DFT results

* a-SiO2 with a low mass density, reaction Si-O + HF → Si-F + H-O of one molecule with one Si-O bond, at one 1.62 Å bond picked as typical, with the attacked Si bonded to 4 O, and the leaving O to 2 Si at an angle of 125° to the bond, in the product: r2SCAN+rVV10 (remark: the glass is a bond-switching model; the attacked bond doesn't fully break) partial charge of the attacked silicon from Bader analysis 3.28 e, Bader charge q(O) of the leaving atom -1.56 e, Bader effective charge of the F atom originating from the molecule -0.86 e, Bader charge on the transferred H atom 0.70 e
* Al(CH3CH(CH2)CH3) adsorbed on Al-terminated θ-CuAl2(001): RPBE//rev-vdW-DF2 (remark: the same calculation in rev-vdW-DF2 missed its lab check) E_form (ref. Al(s), CH4(g), H2(g)) 3.17 eV
* OH-terminated amorphous Al2O3 (7.2 OH nm⁻²), Br atom (bonded to Hf, and to Al of the surface) of intact adsorbed HfBr4, coverage 0.90 per nm²: PBEsol ΔSCF on r2SCAN+rVV10 geometries (remark: its lab check passed, but had no case like this; one small patch, and a learned potential made the glass; the surface is metastable, as it has a lower form; a bond of the surface opens) Br 3d5/2 core-electron binding energy (CEBE) from the adsorbate-free substrate's vacuum level on a scale anchored to one measured line 73.83 eV
* gas-phase dissociative electron attachment e⁻ + tBuCl → tBu + Cl⁻, parent molecule: tert-butyl chloride: B2GP-PLYP-D3(BJ)//ωB97X-D3(BJ) (remark: not checked against measurements) thermodynamic threshold energy at 0 K 0.00 eV